formula & system & functional & remark & result \\
\hline
clean copper (111) surface & reaction [C8H17O3P]H* + RuO4 → [C8H17O3P]RuO3(OH)* at a full inhibitor layer of octylphosphonic acid (bound by OctPO3H2 → PC8H18O3* + ½ H2; 5.4 per nm²), less one molecule per cell,, 1.48 nm² cell, gas at 10 Pa & transition-state theory on optB88-vdW//r2SCAN+rVV10 & not checked against measurements; from a constrained structure, not a true saddle; the rate leaves out the wait in a deeper state, so may be far too fast; the reference layer relaxed to a lower form; the top may be a constrained point on the way into the layer; with estimated vibrations & Arrhenius activation energy of the reaction from the adsorbed state (250 °C) 0.47 eV; log10 of the rate constant of the reaction from the adsorbed state in s⁻¹ (250 °C) 7.5; log10 of the reverse rate constant in s⁻¹ (250 °C) -2.4; log10 of the reaction probability per collision (250 °C) -3.5 \\
bare TiN(100) surface & reaction MoO2(acac)2 → C10H13MoO6* + H* (by C-H scission, on the surface's metal atoms; MoO2(acac)2 = bis(acetylacetonato)dioxomolybdenum), 1.78 nm² cell, gas at 10 Pa & transition-state theory on r2SCAN+rVV10 & this method missed its lab check on sticking probabilities; crowded by its periodic images; the adsorbed molecule has a nearly broken bond; with estimated vibrations & Arrhenius activation energy of the reaction from the adsorbed state (250 °C) 1.04 eV; log10 of the prefactor of the reaction from the adsorbed state in s⁻¹ (250 °C) 12.2; log10 of the rate constant of the reaction from the adsorbed state in s⁻¹ (250 °C) 2.2 \\
clean ruthenium (0001) surface & reaction Ru(EtCp)2 → C14H17Ru* + H* (by C-H scission; Ru(EtCp)2 = bis(ethylcyclopentadienyl)ruthenium) at a full inhibitor layer of 1-hexene (bound by BuCHCH2 → C6H11* + ½ H2; 4.4 per nm²), 1.57 nm² cell, gas at 10 Pa & transition-state theory on r2SCAN+rVV10 & not checked against measurements; with estimated vibrations & Arrhenius activation energy of the reaction from the adsorbed state (250 °C) 1.58 eV; log10 of the prefactor of the reaction from the adsorbed state in s⁻¹ (250 °C) 12.8; log10 of the rate constant of the reaction from the adsorbed state in s⁻¹ (250 °C) -2.4; log10 of the reverse rate constant in s⁻¹ (250 °C) 6.3; log10 of the reaction probability per collision (250 °C) -15.1 \\
SiOCH model surface of methylated a-SiO$_{2}$ (2.8 Si-CH$_{3}$/nm², 1.4 OH/nm²) & reaction Co(CO)3(NO) → Co(CO)2(NO)* + CO at a full inhibitor layer of (dimethylamino)trimethylsilane (bound by SiMe3(NMe2) + H* → SiC3H9* + C2H7N; 0.7 per nm²), 1.45 nm² cell, gas at 10 Pa & transition-state theory on ωB97M-V//r2SCAN+rVV10 & not checked against measurements; from a constrained structure, not a true saddle; its electronic state is in doubt; one patch of a glass that a learned potential made; the slab may have a lower form; with estimated vibrations & Arrhenius activation energy of the reaction from the adsorbed state (250 °C) 1.05 eV; log10 of the rate constant of the reaction from the adsorbed state in s⁻¹ (250 °C) 3.1; log10 of the reverse rate constant in s⁻¹ (250 °C) 11.5; log10 of the reaction probability per collision (250 °C) -9.1 \\